At the PBEsol on HSE06 geometries level, an O vacancy with 2 Al in place of 2 Hf beside it (charge 0; 1.3 Å into the monoclinic HfO2 from the interface; nearest its centre are O at 2.1 Å, Al at 2.2 Å and Al at 2.3 Å) in a stack of m-HfO2(001)/a-SiO2 heterostructure (remark: atoms' shifts narrowly missed their lab check; one small model of the interface) shows a change in initial-state O 1s binding energy caused by the defect at one atom 2.1 Å from its centre of -0.05 eV, a mean defect-induced initial-state ΔE_B(O 1s) over 2 atoms 2.4 Å from the defect's centre (3rd highest of 3 groups there) of -0.24 eV, an initial-state contribution to the defect-induced O 1s binding-energy shift ΔE_B of an individual atom 2.4 Å from the defect center (algebraically 2nd highest of 3 distinct shifts at that distance) of -0.04 eV, a defect-induced O 1s core-level binding energy shift (initial-state approximation, single atom at 2.4 Å from the defect centre, highest-valued of 3 groups there) of 0.19 eV, a change in initial-state Si 2p binding energy caused by the defect at one atom 3.0 Å from its centre of -0.03 eV and a defect-induced O 1s BE shift without final-state effects (one atom 3.1 Å from the defect center, lower signed value of the 2 site types there) of -0.27 eV.

According to PBEsol on r2SCAN geometries, H on O's site (1.2 Å outside the electrode's outer plane that the polarization points away from; nearest its centre are H at 0.0 Å, Ti at 2.0 Å and Ti at 2.0 Å) in a stack of orthorhombic Hf0.5Zr0.5O2 between TiN(111) electrodes with 5.6 more O per nm² (remark: atoms' shifts narrowly missed their lab check; one small model of the interface; the oxide has a head-to-head domain wall) has a mean initial-state O 1s core-electron binding energy shift (ΔCEBE) induced by the defect on 4 atoms lying 3.0 Å from its centre, the lower in value of 2 classes at that radius of 0.05 eV, a defect-induced initial-state O 1s binding-energy shift for one atom 3.0 Å from the defect center (higher-valued of 2 site types at that distance) of 0.10 eV, a change in initial-state O 1s binding energy caused by the defect at one atom 3.1 Å from its centre of 0.04 eV, a change in initial-state O 1s binding energy caused by the defect at one atom 3.2 Å from its centre of 0.03 eV and a change in initial-state Zr 3d binding energy caused by the defect at one atom 3.3 Å from its centre of -0.04 eV.